B1 N2 Sc1 (P2/m) by MGGAC → electronic DOS in a window of about ±0.4 eV centered on the Fermi energy 0.109 states/eV per atom
Ge3 Pb2 Sn3 (R3m) by rev-vdW-DF2 → electronic DOS in a window of about ±0.4 eV centered on the Fermi energy 0.178 states/eV per atom
lanthanum lutetium cobalt silicide (LaLuCo2Si2) (Imma) by r2SCAN meta-GGA (remark: doubtful: two programs disagree under PBEsol) → electronic DOS in a window of about ±0.4 eV centered on the Fermi energy 0.468 states/eV per atom
V3Pd2 (I4/mmm) by WC → electronic DOS in a window of about ±0.4 eV centered on the Fermi energy 0.908 states/eV per atom
C2 Ge1 Si1 (Ama2) by r2SCAN meta-GGA → electronic DOS in a window of about ±0.4 eV centered on the Fermi energy 0.270 states/eV per atom, ω_max(Γ) of the simulation cell 1225 cm^-1
Cu2FeI4 (I-42m) by DFT (PBEsol) → electronic DOS in a window of about ±0.4 eV centered on the Fermi energy 0.446 states/eV per atom, ω_max(Γ) of the simulation cell 208.7 cm^-1, largest local spin magnetic moment μ_spin 3.181 μB
Ti-Hf-Nb-In compound Ti6HfNb2In3 (Cmmm) by r2SCAN meta-GGA → electronic DOS in a window of about ±0.4 eV centered on the Fermi energy 1.089 states/eV per atom, ω_max(Γ) of the simulation cell 246.3 cm^-1, energy of mixing ΔE_mix (reference states: Ti2NbIn and Ti2HfIn, both in space group P4/mmm) 8.68 meV per atom
chromium palladium nickel phosphide (CrPd2Ni3P3) (Amm2) by r2SCAN meta-GGA → electronic DOS in a window of about ±0.4 eV centered on the Fermi energy 0.405 states/eV per atom, spin polarisation of the electronic states near the Fermi level -10.56 %, ω_max(Γ) of the simulation cell 371.5 cm^-1, largest local spin magnetic moment μ_spin 2.440 μB, energy of mixing ΔE_mix (reference states: PdNiP and CrNiP, both in space group P-62m) -6.281 meV per atom
9R-BaRuO3, -3.6% strain along the [11-20] axis, no transverse cell relaxation by HSE06 hybrid DFT (remark: doubtful: the average over energy may be far from the value at the Fermi level itself, and can even change the other way) → electronic DOS in a window of about ±0.4 eV centered on the Fermi energy 0.348 states/eV per atom
lanthanum copper osmium silicide (La2CuOsSi6) (Amm2) by HSE06 hybrid DFT → electronic DOS in a window of about ±0.4 eV centered on the Fermi energy 0.268 states/eV per atom, ω_max(Γ) of the simulation cell 419.9 cm^-1
Ca-Y-Pd-Au compound CaYPd6Au4 (Immm) by optB86b-vdW → electronic DOS in a window of about ±0.4 eV centered on the Fermi energy 0.523 states/eV per atom
Ti-V-Co-Sn compound TiV2Co6Sn3 (Immm) by DFT (PBEsol) → electronic DOS in a window of about ±0.4 eV centered on the Fermi energy 0.950 states/eV per atom, spin polarisation of the electronic states near the Fermi level 12.47 %, largest local spin magnetic moment μ_spin 1.046 μB